r2SCAN gives Mg₂IrSi (space group P6₃/mmc) a shear modulus of elasticity of 77 GPa and a Young's modulus E of 190 GPa.

r2SCAN gives a neutral Al vacancy in Sc2AlN (space group C2/c) (Al-rich) a formation enthalpy of 2.08 eV.

r2SCAN gives ZnIn(PO₄)(SO₄) (space group I-4m2) a crystal density of 4.80 g/cm³, an energy above the convex hull of competing phases of 94 meV atom⁻¹ and a cohesive energy of 4.56 eV atom⁻¹.

the study of adsorption in BEEF-vdW (on RPBE's structures) gives the Ti₅C₄O₂ (001) surface (space group C2/m) a BEEF-vdW error estimate for E_ads(H) of 0.11 eV.